First-principles data

1. InAlB2N4 (Pm): r²SCAN In-site bond length averaged over the 4 nearest neighbours 2.077 angstrom
2. Al4Sn (I4/m): GGA-PBEsol (remark: without LO-TO splitting) highest-frequency Γ mode without LO–TO splitting 264 cm⁻¹
3. Sr2ScO3Cl (P4/nmm), -3% strain applied along the [110] axis: GGA-PBEsol (remark: without LO-TO splitting) highest-frequency Γ mode without LO–TO splitting 643 cm⁻¹
4. VMo (Pm-3m): DFT-LDA K0 257 GPa
5. CaGaTaO5 (C2/c): HSE calculated electronic band gap 5.31 eV
6. Ca2Au3Ga (Cm): PET-OMat-S (machine-learned potential) minimum optical phonon frequency ω_min at the Γ point (imaginary modes negative) 51.34 cm⁻¹
7. AgNCO (Cmcm): MACE-MPA-0+D3(BJ) (machine-learned potential) atomic volume 15.5 Å3/atom
8. Mg4Sn3GeAs8 (P1): GGA-PBEsol minimum optical phonon frequency ω_min at the Γ point (imaginary modes negative) 42.70 cm⁻¹
9. NbZr2S3Te3 (Cm): r2SCAN+D3(BJ) atomic volume 25.6 Å3/atom
10. TaNbCTe2 (C2/m): r2SCAN+D3(BJ) atomic volume 20.0 Å3/atom
11. Sc2GeSe4 (R-3m): r2SCAN+D3(BJ) lattice constant a 3.699 angstrom, c-axis lattice parameter 45.26 angstrom, ρ 4.445 g/cm³, average nearest-neighbor distance 2.566 angstrom
12. Nb2Pt3 (I4/mmm): AM05 ΔHf -0.52 eV per atom
13. CoRh2Ir (I-4m2): GGA-PBEsol minimum optical phonon frequency ω_min at the Γ point (imaginary modes negative) 164.7 cm⁻¹
14. Mo2B3 (Imm2): MS2 calculated electronic band gap 0.00 eV
15. InGa3AlSb5 (R3m), +2% biaxial strain in the (0001) plane: r²SCAN strain perpendicular to the (0001) plane -0.952 %
16. In4I2BrCl (Cm): WC atomic volume 37.6 Å3/atom
17. Na3LiZn2Ge2Se8 (P1): GGA-PBEsol electron effective mass 0.27 m0
18. Ba2Ag2Se3 (C2/m): SevenNet-0 (machine-learned potential) ΔHf -1.23 eV per atom
19. NaBa2AgBr6 (R3), at 2 GPa: r2SCAN+D3(BJ)-ATM (remark: doubtful) atomic volume 29.6 Å3/atom
20. Hf4Te3Se (C2): r²SCAN ΔHf -0.84 eV per atom
21. PbZn3Hg2S5Se (Cm): GGA-PBEsol arithmetic mean of the Voigt and Reuss shear moduli 15.65 GPa, Young's modulus (Voigt–Reuss–Hill average) 42.73 GPa, Poisson's ratio (Hill) 0.365, isotropic aggregate VP 3.438 km/s, speed of sound (shear waves, polycrystal) 1.584 km/s
22. LaAgPt2Al2 (Cccm): r²SCAN atomic volume 18.8 Å3/atom
23. Ba3SrZnAu (Pmm2): AM05 (remark: doubtful: it includes the strain energy of another functional's geometry) mixing enthalpy with respect to P4/mmm Sr4ZnAu and P4/mmm Ba4ZnAu -1.546 meV atom⁻¹
24. BaNiZnF6 (P312): WC net magnetization 0.22 μB/atom
25. InHBr (C2/m): GGA-PBEsol mean electronic dielectric constant ε∞ 4.833, static refractive index n(0) averaged over directions 2.198
26. Li3SbSe3S (Cm): PET-MAD-S 1.6 (machine-learned potential) atomic volume 24.3 Å3/atom
27. ordered In0.75Ga0.25Sb (I-42m): PET-OMat-S (machine-learned potential) arithmetic mean of the Voigt and Reuss shear moduli 18.90 GPa, Young's modulus (Voigt–Reuss–Hill average) 48.43 GPa, elastic constant C11 52.95 GPa, elastic constant C12 28.65 GPa, elastic constant C13 29.07 GPa, elastic constant C33 52.43 GPa
28. LaZn3Ge (I4mm): PET-OMat-S (machine-learned potential) minimum optical phonon frequency ω_min at the Γ point (imaginary modes negative) 69.61 cm⁻¹
29. NaGaAs (C2/m), -3% biaxial strain in (001), no Poisson relaxation: GGA-PBEsol minimum optical phonon frequency ω_min at the Γ point (imaginary modes negative) 73.44 cm⁻¹
30. Zn2Cd3In2S8 (F222): GGA-PBEsol atomic volume 23.4 Å3/atom
31. Ca2PF (Pmmn), ε_biax = +3% in the (001) plane: MS1 atomic volume 22.5 Å3/atom
32. Au3GeS4 (I-42m): HSE elastic constant C33 92.23 GPa, elastic constant C44 27.02 GPa, Poisson's ratio (Hill) 0.396